Computed values

- hydroxyl-terminated hexagonal La$_{2}$O$_{3}$(0001) with a surface OH density of 10.0 nm⁻², surface O atom (bonded to 5 La; 3.3 Å below the adsorbate-free surface's top heavy atom) beside reacted F2 (split into 2 × F (on La)), surface coverage 0.83 nm⁻²: r2SCAN ΔSCF on r2SCAN+rVV10 geometries (remark: its lab check passed, but had no case like this; one of several forms of this termination; the surface is metastable, as it has a lower form; the substrate's O line converged slowly; other products may be lower) initial-state contribution to the O 1s core-level shift relative to the substrate peak -0.07 eV
- low-cristobalite SiO$_{2}$ (101) facet terminated by single silanols at 4.9/nm², surface O atom (bonded to Si, and to Sb of the adsorbate; 0.4 Å below the adsorbate-free surface's top heavy atom) beside the adsorbed product of the step O-Sb(OEt)2* + Sb(SiMe3)3 → O-Sb(OEt)(Sb(SiMe3)2)* + SiMe3(OEt) (earlier: Sb(OEt)3 binds at O-H and loses OEt as EtOH), surface coverage 0.61 nm⁻²: r2SCAN ΔSCF on r2SCAN+rVV10 geometries (remark: its lab check passed, but had no case like this; the product may have lower forms) initial-state contribution to the O 1s core-level shift relative to the substrate peak -0.32 eV